First-principles data

reactant complex of the gas-phase protolysis Al(CH3CH(CH3)O)(CH3)2 + CH3SH → Al(CH3CH(CH3)O)(CH3S)(CH3) + CH4, spin singlet
functional: ωB97X-D3(BJ)
distance between the Al and C atoms whose bond is broken in the reaction: 1.96 Å
bond order (Mayer) of the Al–C bond broken on going from reactants to products: 1.08
distance between the H and S atoms whose bond is broken in the reaction: 1.34 Å
bond order (Mayer) of the H–S bond broken on going from reactants to products: 0.95
Al–S separation for the bond created by the reaction: 2.52 Å
MBO(Al–S) for the bond formed during the reaction: 0.43

gas-phase ligand exchange NiCp(NO) + AlH3 → NiH(NO) + AlH2Cp
functional: ωB97X-D3(BJ)
newly formed Al–C bond distance in product 2: 2.23 Å
MBO of the newly formed Al–C bond in product 2: 1.88
net charge on Al in the second product from Hirshfeld population analysis: 0.40 e